Computed values

- ZnSnO3 in non-crystalline form, reaction Sn-O + H2O → Sn-OH + H-O of one molecule with one Sn-O bond, at one 2.29 Å bond picked for a low product, with the attacked Sn bonded to 6 O, and the leaving O to 2 Zn and 2 Sn at angles of 97°, 102° and 133° to the bond, with the molecule beside it, before it reacts: r2SCAN+rVV10 (remark: a learned potential made the glass) atoms-in-molecules (AIM) charge on the Sn undergoing attack 2.56 e, atoms-in-molecules (AIM) net charge of the leaving oxygen -1.26 e, atoms-in-molecules (AIM) net charge of the molecule's oxygen -1.34 e, net Bader charge on the transferring H 0.67 e
- amorphous SnO2, reaction Sn-O + H2 → Sn-H + H-O of one molecule with one Sn-O bond, at one 2.05 Å bond picked for a low transition state, with the attacked Sn bonded to 5 O, and the leaving O to 3 Sn at angles of 102° and 131° to the bond, with the molecule beside it, before it reacts: r2SCAN+rVV10 (remark: a learned potential made the glass; other bonds change too) atoms-in-molecules (AIM) charge on the Sn undergoing attack 2.51 e, atoms-in-molecules (AIM) net charge of the leaving oxygen -1.26 e, q_Bader(attacking H of the molecule) -0.13 e, net Bader charge on the transferring H 0.16 e